1. orthorhombic P(010)/rhombohedral MgTiO3(0001) heterostructure: r2SCAN+rVV10 with HSE06 band edges valence-band edge of P above that of MgTiO3 2.07 eV, conduction-band edge of P above that of MgTiO3 -2.80 eV
2. Si0.15625Ge0.84375/Si heterostructure, coherently strained to (001)-oriented Si0.75Ge0.25: HSE06 with spin–orbit coupling conduction-band edge of Si above that of Si0.15625Ge0.84375 -0.470 eV, valence-band edge of Si0.15625Ge0.84375 above that of Si 0.758 eV, calculated E_g(Si0.15625Ge0.84375) 0.673 eV, calculated E_g(Si) 0.961 eV
3. bilayer with PtSeTe on top of PtSeS: r2SCAN+rVV10 with HSE06 band edges (remark: this method failed a lab check: barrier for holes) valence-band edge of PtSeS above that of PtSeTe -1.535 eV
4. PdBi2/3C-SiC(001) interface: r2SCAN with HSE06 band edges (remark: this method failed its lab check) n-type barrier height 0.53 eV, p-type barrier height 1.69 eV
5. hexagonal BeO(10-10) covered by trigonal ZrTe2(0001): r2SCAN+rVV10 (remark: this method failed a lab check: work of separation) work of interfacial separation 0.32 J/m^2
6. TiCr2/GaAs(110) interface: r2SCAN with HSE06 band edges (remark: this method failed its lab check) n-type barrier height 0.41 eV, p-type barrier height 0.82 eV
7. Mo3Si on AlAs(001): r2SCAN with HSE06 band edges (remark: this method failed a lab check: a barrier's change between two contacts on one III–V crystal; this method failed a lab check: a barrier's change between two nitrides or other such compounds on Si or Ge) n-type barrier height 0.87 eV, p-type barrier height 1.12 eV
8. film of crystalline Ti3MoN4 on ZrO2, interfacial oxygen 2 nm⁻²: r2SCAN meta-GGA (remark: a learned potential made the glass; this method failed its lab check) effective work function of the metal on the dielectric 4.077 eV
9. Au(111) bonded to Sr-ended SrHfO3(010): r2SCAN+rVV10 (remark: this method failed a lab check: a work of adhesion's change between two substrates) work of separation (WoS) 0.79 J/m^2, work of adhesion (capped at twice the metal surface energy) 0.79 J/m^2, equilibrium contact angle 111 deg
10. cubic Pd(111) covered by hexagonal BN(0001): r2SCAN+rVV10 (remark: this method missed its lab check) high-frequency relative permittivity ε_∞ of the film normal to the interface 2.73
11. I-42d ZnSiAs2(100) on F-43m AlP(100), fit 2: HSE06 hybrid DFT (remark: not checked against measurements) valence-band edge of ZnSiAs2 above that of AlP 0.92 eV, conduction-band edge of ZnSiAs2 above that of AlP 0.35 eV
12. trigonal CaSb2O6(11-20) covered by rhombohedral PdCoO2(0001): r2SCAN+rVV10 minimum interfacial distance 1.95 angstrom, interfacial dipole -2.03 eV